| crystal | symmetry | theory | remark | result |
|---|---|---|---|---|
| PtSe2 on Cu2WS4 | - | r2SCAN+rVV10 with HSE06 band edges | - | CBO (top layer − the bottom layer) -0.265 eV |
| P4/mmm FePt(001) on I-4 ZnGa2Se4(100) | - | r2SCAN+rVV10 | this method failed a lab check: work of separation | ideal work of separation 1.92 J m-2 |
| cubic TiN(100)/trigonal Te(10-10) | - | r2SCAN+rVV10 | this method failed a lab check: work of separation | ideal work of separation 0.788 J m-2 |
| orthorhombic molybdenum cobalt boride (MoCoB) | Pnma, no. 62 | r2SCAN | - | elastic shear modulus 195 GPa; Young's modulus E 489 GPa |
| fcc Pb(111) deposited on cubic SiC2N4(111) | - | r2SCAN+rVV10 with HSE06 band edges | this method failed a lab check: a barrier's change between two metals on one substrate | Schottky barrier Φn 3.20 eV; Schottky barrier Φp 2.36 eV |
| hexagonal BaAgP(10-10)/cubic Ge(100) | - | r2SCAN+rVV10 | - | ideal work of separation 1.24 J m-2; shortest nearest-neighbor distance across the interface 2.38 Å; interfacial dipole -1.05 eV |
| orthorhombic CaH2(001)/monoclinic TaON(11-1) | - | r2SCAN+rVV10 | - | ideal work of separation 1.62 J m-2; shortest nearest-neighbor distance across the interface 1.90 Å; interfacial dipole -1.47 eV |
| tetragonal InGaSb2(100) [zincblende (110)] on monoclinic ZnAs2(010) | - | r2SCAN+rVV10 with HSE06 band edges | - | VBO (film − the substrate) 0.372 eV; CBO (film − the substrate) -0.395 eV |
| a-HfO2/Ca3Cr interface | - | r2SCAN with HSE06 band edges | a learned potential made the glass; doubtful | Schottky barrier Φp 4.62 eV |
| tetragonal ZrO2(101)/rhombohedral MoS2(0001) | - | r2SCAN+rVV10 | - | ideal work of separation 0.355 J m-2; shortest nearest-neighbor distance across the interface 2.92 Å; interfacial dipole -0.000252 eV |
| I41/amd TiO2(112) on Fm-3m CaO(100) | - | r2SCAN+rVV10 | - | ideal work of separation 0.395 J m-2; shortest nearest-neighbor distance across the interface 2.53 Å; interfacial dipole 0.926 eV |
| fcc Pd(100)/orthorhombic Bi2GeO5(110) | - | r2SCAN+rVV10 | - | shortest nearest-neighbor distance across the interface 2.22 Å; interfacial dipole 1.20 eV |
| orthorhombic Ba2ZnBi2(011)/monoclinic ZrSe3(001) | - | r2SCAN+rVV10 | - | ideal work of separation 0.986 J m-2; shortest nearest-neighbor distance across the interface 2.63 Å; interfacial dipole -1.28 eV |
| rhombohedral YOF(0001)/rhombohedral NaLuS2(0001) | - | r2SCAN+rVV10 | - | ideal work of separation 0.518 J m-2; shortest nearest-neighbor distance across the interface 2.46 Å; interfacial dipole 1.44 eV |
| body-centered tetragonal In(110)/cubic YIr2(100) | - | r2SCAN+rVV10 | - | ideal work of separation 2.70 J m-2; shortest nearest-neighbor distance across the interface 2.68 Å; CPD -0.705 eV |
| Ho/CdZnTe2(001) Schottky junction | - | r2SCAN | - | interfacial energy -2.11 J m-2 |
| orthorhombic ZnGeN2(010)/tetragonal BaO2(001) | - | r2SCAN+rVV10 | - | ideal work of separation 1.31 J m-2; shortest nearest-neighbor distance across the interface 1.95 Å; interfacial dipole 2.60 eV |
| cubic LaAlO3(110)/brownmillerite-type Ca2Al2O5(010) | - | r2SCAN+rVV10 | - | ideal work of separation 3.33 J m-2; shortest nearest-neighbor distance across the interface 1.74 Å; interfacial dipole 0.0294 eV |
| delafossite PtCoO2(01-12)/monoclinic LaVO4(011) | - | r2SCAN+rVV10 | this method failed a lab check: work of separation | ideal work of separation 0.764 J m-2 |
| rhombohedral KLuS2(10-14) on hexagonal MoSe2(0001), coincidence cell 2 | - | r2SCAN+rVV10 with HSE06 band edges | - | VBO (film − the substrate) -0.210 eV; CBO (film − the substrate) 1.67 eV |
| Hg0.375Cd0.125Mg0.5Te/CdTe heterojunction, pseudomorphic on CdTe(110) | - | HSE06 + SOC | - | CBO (second layer − the first layer) 0.0725 eV; VBO (first layer − the second layer) -0.113 eV; theoretical energy gap of the first layer 1.31 eV; theoretical energy gap of the second layer 1.27 eV |
| Mg0.375Zn0.625O/ZnO heterojunction, pseudomorphic on GaN(0001) | - | HSE06 + SOC | - | CBO (second layer − the first layer) -0.508 eV; theoretical energy gap of the first layer 3.33 eV; theoretical energy gap of the second layer 2.46 eV |
| hexagonal Ta4AlC3(0001) deposited on zinc-blende ZnTe(110) | - | r2SCAN+rVV10 with HSE06 band edges | this method failed a lab check: a barrier's change between two metals on one substrate | Schottky barrier Φn 0.674 eV; Schottky barrier Φp 1.36 eV |
| cubic Cu3VS4(100)/α-Li3N(10-10) | - | r2SCAN+rVV10 | - | ideal work of separation 1.11 J m-2; shortest nearest-neighbor distance across the interface 1.83 Å; interfacial dipole 2.09 eV |